Calculated properties

gallium arsenide, (110) slab, 12.2-Å-thick slab by PBE0@PBE => calculated band gap E_g 2.09 eV [experiment: bulk GaAs (zincblende, F-43m): band gap = 1.43 eV]
Hf3Se5S in #157, two-dimensional structure, 1 layer thick by DFT-LDA => ionisation energy 5.87 eV
Sb2SeTe2 in #160, two-dimensional structure, 3-layer-thick film by r2SCAN+D3(BJ) (remark: doubtful) => electron affinity 5.16 eV
WAu3 in Fm-3m by AM05 => V/N 16.5 Å3/atom
AuCu3-type ScIn3, (111) slab, 7.7-Å-thick slab by DFT-LDA (remark: doubtful) => D(E) averaged from about 0.2 eV below to about 0.2 eV above E_F 0.691 states/eV per atom
GaAl2As3, film, in (100) orientation,, slab thickness ca. 8 Å, Miller indices {110} referred to the underlying cubic lattice by revPBE => electron affinity 3.99 eV
Cu3Au-type PdAu3, (111) slab, 9.5-Å-thick slab by PET-OMAD-S (machine-learned potential) => E_surf 1.14 J m⁻²
TiNbAlC in #187, (11-20) slab, 6.1-Å-thick slab by DFT (PBEsol) => nearest-neighbor distance averaged over all atoms 2.215 Å, z_max − z_min of the slab's atomic positions 4.526 Å, shortest interatomic distance 1.998 Å